Calculated properties

compound & case & method & remark & adsorption energy of the reactant in the initial state, negative when bound [eV] & overall reaction energy, separated reactants to separated products [eV] & E(adsorbed products) − E(separated reactants) [eV] & E_des of the gaseous product [eV] \\
\hline
SiO₂(101) (α-cristobalite) with 4.9 F nm⁻² & ligand transfer F* + PCl3 → Cl* + PFCl2, which hands Cl to a top Si atom (originally bonded to 3 O and 1 F), 1.63 nm² cell & ωB97M-V//r2SCAN+rVV10 with a CCSD(T) cluster correction & not checked against measurements & -0.35 & 0.25 & 0.02 & 0.23 \\